Simulation summary

| Formula | Symmetry | Case | Method | Result | measured |
|---|---|---|---|---|---|
| α-CaF<sub>2</sub>(311) slab | - | thickness t = 9.8 Å | PET-MAD-S 1.6 (machine-learned potential) | surface energy σ 1.11 J m-2 | CaF2 (Fm-3m): surface energy = 0.45 J/m² (experimental) |
| MgCd5Te6 | P2 | neutral Mg-on-Cd antisite (site 1 of 3), 24-atom cell, from the pure elements | DFT-PBEsol | ΔE<sub>f</sub> -0.89 eV | - |
| In6AlN7 | R3m | - | PET-OMat-S (machine-learned potential) | E<sub>f</sub> -0.12 eV atom⁻¹ | - |
| HfSi2C3 | Imm2 | (100) surface, 9.6 Å film | DFT (r2SCAN) | calculated electronic band gap 1.28 eV | - |